First-principles data

Calculations on sodium thallide (space group Cmmm) with rSCAN (remark: doubtful: it includes the strain energy of another functional's geometry) yield a relative energy E<sub>rel</sub> (reference: Fd-3m ordering) of 33.23 meV atom⁻¹.